Simulation summary

Te substituting for As at the (110) antiphase boundary in InAs (No. 216) (after sliding sideways from the ideal structure, charge +1) was studied in r2SCAN, where its Bader charge of Te (on the site nearest the fault plane) equals -0.41 e, its distance from Te to its nearest atom (on the site nearest the fault plane) equals 2.634 Å, its Bader charge of Te (far from the fault) equals -0.67 e and its distance from Te to its nearest atom (far from the fault) equals 2.889 Å.
Tellurium on the tungsten sublattice at the γ_us configuration for (110) slip by 1/2[1-11] in W (No. 229) was studied in r2SCAN, where its Bader charge of Te (on the site nearest the fault plane) equals -0.57 e, its distance from Te to its nearest atom (on the site nearest the fault plane) equals 2.789 Å, its Bader charge of Te (far from the fault) equals -0.57 e, its distance from Te to its nearest atom (far from the fault) equals 2.794 Å and its relaxation volume (far from the fault) equals 3.4 Å³.
Within r2SCAN, Te on O's site at the prismatic stacking fault on (11-20) in ZnO (P63mc) (with a shift of 1/2[1-101], charge 0) is found to have a Bader charge of Te (on the site nearest the fault plane) of -0.69 e, a distance from Te to its nearest atom (on the site nearest the fault plane) of 2.499 Å, a Bader charge of Te (far from the fault) of -0.66 e, a distance from Te to its nearest atom (far from the fault) of 2.48 Å and a relaxation volume (far from the fault) of 20.8 Å³.